Computed values

CuAgZnTiS4 (I-4) was studied in PBEsol, where its electron effective mass m* equals 1.27 m_0.
RbSrCaO6I (R3) was studied in r2SCAN+D4, where its electron effective mass m* equals 0.60 m_0.
Within HSEsol, AuBiW2O8 (P-1) is found to have an electron effective mass m* of 1.07 m_0.
Al2 Mg2 O5 (No. 46) was studied in r2SCAN+D3(BJ), where its electron effective mass m* equals 0.39 m_0.
Within HSE06, Cd4 Hg1 S1 Te4 (No. 160) is found to have an electron effective mass m* of 0.08 m_0.
Al3BN2P2 (Cm) was studied in HSE03, where its electron effective mass m* equals 0.56 m_0.
As4 Be1 Mg1 Si2 (No. 121) was studied in BEEF-vdW, where its electron effective mass m* equals 0.17 m_0.
Bi1 La1 Li2 S3 Se1 (No. 6) was studied in PBEsol, where its electron effective mass m* equals 0.39 m_0.
Within PBEsol, Be2 Cd2 Te5 Zn1 (No. 160) is found to have an electron effective mass m* of 0.12 m_0.
Al3As2P (Imm2) was studied in N12 (remark: doubtful), where its electron effective mass m* equals 0.33 m_0.
Br1 H1 S1 Tl2 (No. 11) was studied in HLE17, where its electron effective mass m* equals 0.42 m_0.
Y4ScAlN6 (C2/m) was studied in r2SCAN, where its electron effective mass m* equals 0.27 m_0.
Be1 Cd1 P4 Si1 Sn1 (No. 82) was studied in PBEsol, where its electron effective mass m* equals 0.29 m_0.
Au1 Ca2 O6 Y1 (No. 225) was studied in HSE06 (remark: doubtful), where its electron effective mass m* equals 0.46 m_0.
Mg1 N2 Sn1 (No. 122) was studied in r2SCAN, where its electron effective mass m* equals 0.17 m_0.
Within TASK, Rb2HgGeSe4 (I-42m) is found to have an electron effective mass m* of 0.55 m_0.
Li1 Pt1 Sc1 Si1 (No. 216) was studied in r2SCAN (remark: doubtful), where its electron effective mass m* equals 0.79 m_0.
Within PBEsol, K2 O5 P2 S1 (No. 44) is found to have an electron effective mass m* of 0.63 m_0.
Ag2 Be1 S4 Sn1 (No. 82) was studied in AK13, where its electron effective mass m* equals 0.42 m_0.
La1 Li2 Se4 Y1 (No. 10) was studied in LDA (VWN) (remark: doubtful), where its electron effective mass m* equals 0.47 m_0.
Within r2SCAN+SOC, Ga2LuAlS6 (R3) is found to have an electron effective mass m* of 0.26 m_0.
C1 Si6 Sn3 (No. 8) was studied in TASK, where its electron effective mass m* equals 0.26 m_0.
Pd4 Sb4 Zr3 (No. 121) was studied in r2SCAN, where its electron effective mass m* equals 0.55 m_0.
Ga1 O4 V1 (No. 216) was studied in PBEsol+U (remark: doubtful), where its electron effective mass m* equals 6.22 m_0.